First-principles data

The Nᵢ⁰ defect in rhombohedral Ti₂In₂N (space group R3̄m) (calculated in a cell of 35 atoms) was studied in BEEF-vdW, where its DOS within ~0.4 eV of EF equals 0.507 states/eV per atom.

orthorhombic Ta₂Ti₃Nb₄ (space group Fmmm) was studied in DFT (PBEsol), where its DOS within ~0.4 eV of EF equals 1.565 states/eV per atom and its Γ-point frequency of the computational cell's topmost phonon branch equals 203.1 cm^-1.

Within DFT (PBEsol), a neutral Ag vacancy (site 2 of 3) in PdAu4Ag5 (space group P4/mmm) (40-atom cell) is found to have a DOS within ~0.4 eV of EF of 0.347 states/eV per atom.

The Ru_Sn⁰ defect in tetragonal Ru₂GeSn (space group P4/mmm) (calculated in a cell of 32 atoms) was studied in HSE03, where its DOS within ~0.4 eV of EF equals 0.299 states/eV per atom.

Within HSE06 hybrid DFT, a neutral Au vacancy (site 2 of 5) in Mg2Au9 (space group P-1) (33-atom cell) is found to have a DOS within ~0.4 eV of EF of 0.232 states/eV per atom.

Within DFT (PBEsol), a neutral Sc vacancy in ScNi2Ga (space group Fm-3m) (32-atom cell) is found to have a DOS within ~0.4 eV of EF of 0.718 states/eV per atom.

Within r2SCAN+SOC, a neutral Ca-on-Ba antisite (next to 2 Ba, 8 Ca and 4 Sr) in Ba5Sr2Ca5 (space group C2/m) (36-atom cell) is found to have a DOS within ~0.4 eV of EF of 1.399 states/eV per atom.

P substituting for S in Rb2CoS2 (space group Ibam) (12.5% P) was studied in DFT (PBEsol) (remark: not the ground state; doubtful), where its DOS within ~0.4 eV of EF equals 0.596 states/eV per atom, its spin polarisation near the Fermi level equals -40.44 %, its total magnetic moment per cell equals 7 Bohr magnetons and its largest atomic spin magnetic moment equals 2.067 Bohr magnetons.

A neutral Pd vacancy (site 1 of 2) in Pd2Ni12Ge7 (space group P-6) (42-atom cell) was studied in r2SCAN+rVV10, where its DOS within ~0.4 eV of EF equals 0.428 states/eV per atom.

CaRuZn (space group C2/m) was studied in r2SCAN meta-GGA, where its DOS within ~0.4 eV of EF equals 0.574 states/eV per atom.

The W_Mn defect in cubic CrMnFeGa (space group F4̄3m) (substitution level 1/8) was studied in HSE06 hybrid DFT, where its DOS within ~0.4 eV of EF equals 0.338 states/eV per atom.

The La_Pu defect in NaCl-type plutonium monobismuthide (substitution level 1/16) was studied in HSE06 hybrid DFT, where its DOS within ~0.4 eV of EF equals 0.350 states/eV per atom, its spin polarisation near the Fermi level equals 79.26 %, its total magnetic moment per cell equals 75.19 Bohr magnetons and its largest atomic spin magnetic moment equals 5.139 Bohr magnetons.

GeSi3C (space group R3m) was studied in vdW-DF3-opt2, where its DOS within ~0.4 eV of EF equals 0.113 states/eV per atom.

ZrRh3Zn2 (space group P-3m1) was studied in r2SCAN+SOC, where its DOS within ~0.4 eV of EF equals 0.349 states/eV per atom.

Within r2SCAN meta-GGA, the Sn_Se defect (site 1 of 4) in 4H(a)-tantalum diselenide (substitution level 1/32) (remark: doubtful: the cells may differ in a second way, such as a distortion that only some of them made, so their differences needn't come from the stated change) is found to have a DOS within ~0.4 eV of EF of 0.468 states/eV per atom.

tetragonal Pd₉Ni₂Te (space group P4/mmm) was studied in mBEEF (remark: doubtful: the run may have ended in a false, metastable or unconverged electronic or spin state), where its DOS within ~0.4 eV of EF equals 1.027 states/eV per atom, its spin polarisation near the Fermi level equals -38.84 % and its largest atomic spin magnetic moment equals 1.052 Bohr magnetons.

A neutral In-on-Sn antisite (next to 3 Ag, 3 In and 6 Sn) in Ag3In7Sn2 (space group P3m1) (36-atom cell) was studied in N12, where its DOS within ~0.4 eV of EF equals 0.397 states/eV per atom.

orthorhombic Fe₂Pt₆Ni (space group Fmmm) was studied in HSE06 hybrid DFT, where its DOS within ~0.4 eV of EF equals 0.332 states/eV per atom, its spin polarisation near the Fermi level equals -23.28 % and its largest atomic spin magnetic moment equals 3.704 Bohr magnetons.

Sc4P3S (space group Cmmm) was studied in HSE06 hybrid DFT, where its DOS within ~0.4 eV of EF equals 0.198 states/eV per atom.

triclinic MgNiZn₁₁ (space group P1̄) was studied in optB88-vdW, where its DOS within ~0.4 eV of EF equals 0.318 states/eV per atom.

Within HSE06 hybrid DFT, Ti substituting for V (5-fold site) in V4N3 (space group I4/mmm) (1 in 20) is found to have a DOS within ~0.4 eV of EF of 0.409 states/eV per atom.

The Si_S defect in 2H-niobium disulfide (substitution level 1/16) was studied in DFT-LDA, where its DOS within ~0.4 eV of EF equals 0.495 states/eV per atom.

The Bi_Te defect (site 2 of 3) in a sheet of Hf₂TaS₃Te₃ (substitution level 1/9) was studied in r2SCAN meta-GGA, where its DOS within ~0.4 eV of EF equals 0.383 states/eV per atom.

Within r2SCAN meta-GGA, a neutral Pt vacancy (next to 12 Pt) in CoPt4 (space group I4/mmm) (25-atom cell) is found to have a DOS within ~0.4 eV of EF of 1.023 states/eV per atom, a spin polarisation near the Fermi level of -26.14 %, a total magnetic moment per cell of 16.6 Bohr magnetons and a largest atomic spin magnetic moment of 2.261 Bohr magnetons.

Within r2SCAN+SOC, trigonal Y₃Al₄Ge₂ (space group P31m) is found to have a DOS within ~0.4 eV of EF of 0.387 states/eV per atom.

Within HSE06 hybrid DFT, the Pt_Cu defect in hexagonal Ag₃Cu (space group P6̄m2) (substitution level 1/9) is found to have a DOS within ~0.4 eV of EF of 0.239 states/eV per atom.

IrCo6Ni (space group P-6m2) was studied in r2SCAN+rVV10, where its DOS within ~0.4 eV of EF equals 0.773 states/eV per atom, its spin polarisation near the Fermi level equals -54.49 % and its largest atomic spin magnetic moment equals 1.923 Bohr magnetons.

The V_Ti⁰ defect in tetragonal TiIr₂In (space group P4/mmm) (calculated in a cell of 32 atoms) was studied in r2SCAN meta-GGA, where its DOS within ~0.4 eV of EF equals 0.348 states/eV per atom.

Within r2SCAN meta-GGA, Y9ZrIn6 (space group P1) (far pair) is found to have a DOS within ~0.4 eV of EF of 0.850 states/eV per atom and an E(pair) − E(isolated defects) of 0.655 eV.

The V_Al⁰ defect in tetragonal Ca₂Rh₄AlSi₃ (space group P4̄m2) (calculated in a cell of 40 atoms) was studied in r2SCAN meta-GGA, where its DOS within ~0.4 eV of EF equals 0.387 states/eV per atom.

Pt substituting for Ti in 1T-TiS2 (space group P-3m1) (1 in 9) was studied in rVV10, where its DOS within ~0.4 eV of EF equals 0.245 states/eV per atom.

The N_S defect (next to 3 Ti) in trigonal TiPtS₄ (space group P3̄m1) (substitution level 1/16) was studied in GFN1-xTB (tight binding) (remark: doubtful: it relaxed to a cell whose proportions differ from the given one's by over 8%), where its DOS within ~0.4 eV of EF equals 0.435 states/eV per atom.